Q: What does r2SCAN give for Ta2Ir5RuGe4 [I4/mmm] (on the lattice of Ta2Ir5RuSi4)?
A: The mean nearest-neighbour distance is 2.579 angstrom and the average nearest-neighbor distance at the 13-coordinate Ge site is 2.697 angstrom.

Q: What does r2SCAN give for Pd5Cu4 [I4/mmm] (+2% biaxial strain in the (100) plane, other dimensions held)?
A: The mean nearest-neighbour distance is 2.666 angstrom, the d_min(Pd–first shell) is 2.659 angstrom and the longest Pd–neighbour distance in the first coordination sphere is 2.865 angstrom.

Q: What does r2SCAN+rVV10 give for monoclinic TaPdTe4 [Cm, no. 8] (+1% biaxial strain in the (100) plane, other dimensions held)?
A: The mean nearest-neighbour distance is 2.711 angstrom, the d_min(Pd–first shell) is 2.721 angstrom and the longest Pd–neighbour distance in the first coordination sphere is 3.244 angstrom.

Q: What does r2SCAN give for BaLa2O4 [Cmcm] (+1.5% uniaxial strain along [100], other dimensions held)?
A: The mean nearest-neighbour distance is 2.450 angstrom, the d_min(La–first shell) is 2.365 angstrom and the longest La–neighbour distance in the first coordination sphere is 2.583 angstrom.